Simulation summary

TaW₂Mo [P4mm, no. 99] by HSE06 -> calculated energy band gap 0.00 eV
SrLaAgS2Te [Cmcm], neutral S interstitial, 36-atom cell, from the pure elements by HSE06 -> formation energy E_f 0.41 eV
Ti4AlN3 [P63/mmc], Mn substituting for Ti (3-fold site), 12.5% Mn by PBEsol (remark: doubtful: the moment doesn't fit the electron count, so bands are partly filled on this k-mesh) -> cell spin magnetic moment 0.745 μ_B, largest single-site spin moment (m_max) 0.725 μ_B
D019 WIr₃, vanadium substituting for W, 1-in-6 replacement by HSE06 -> density of electronic states g(E) within roughly 0.4 eV on either side of the Fermi level 0.418 states/eV per atom
TaWO₄ [Cm, no. 8], neutral W-on-Ta antisite defect (WTa), cell size N_atoms = 36 by HSE06+D3(BJ) -> density of electronic states g(E) within roughly 0.4 eV on either side of the Fermi level 0.134 states/eV per atom
FeNi₄Al₃ [Cmmm, no. 65] by PET-OMat-S (machine-learned potential) (remark: not the ground state) -> bulk modulus B_0 162 GPa
Ru₂Ir₂Co [R3m, no. 160] by MACE-MPA-0 (machine-learned potential) (remark: without LO-TO splitting) -> highest-frequency Γ mode without LO–TO splitting 210 cm-1
Sn₃Se₃S [P2₁/m, no. 11] by r²SCAN+rVV10 -> formation energy from the elements -0.46 eV/atom